HSE06 run on BaCa2Ta2O8 in R3m finished: calculated VBM–CBM gap = 5.61 eV
PBEsol run on tetragonal Ag2AlBS4 in I-4, no. 82, +1.5% biaxial strain in the (001) plane finished: atomic volume = 18.3 A^3/atom
r2SCAN run on orthorhombic MgAlInS4 in P222, no. 16 finished: mean Al–neighbor distance (4 nearest neighbors) = 2.267 angstrom
PET-OMAD-S (machine-learned potential) run on cubic HfRuRhAl in F-43m, no. 216 finished: bulk modulus B_0 = 201 GPa
PBEsol run on tilasite (CaMgAsO4F) finished: formation energy = -2.55 eV/atom
PET-OMAD-S (machine-learned potential) run on tetragonal Pt2CoAl3 in P4/mmm, no. 123, +0.75% uniaxial strain along [110] (remark: without LO-TO splitting) finished: top zone-centre optical mode = 345 1/cm
r2SCAN run on orthorhombic SrCaRh2Zn in Imm2, no. 44 finished: lowest Γ-point phonon frequency excluding acoustic modes (imaginary reported as negative) = 77.61 1/cm
MS0 run on tetragonal SrZrPt2 in P4/mmm, no. 123 finished: atomic volume = 21.7 A^3/atom